Calculations on the tetragonal GeMgMn(1 0 0) surface (P4/nmm, tetragonal) (9.6 Å thick) with GGA-PBEsol yield a DOS near E_F (about ±0.2 eV) of 0.698 states/eV per atom, a spin polarisation of the electronic states near the Fermi level of -13.58 % and a max. atomic spin moment m_s of 2.643 μB.
Calculations on a sheet of Ta2Mo3S5Se5 (Cm) (2 layers) with rVV10 yield a DOS near E_F (about ±0.2 eV) of 0.466 states/eV per atom.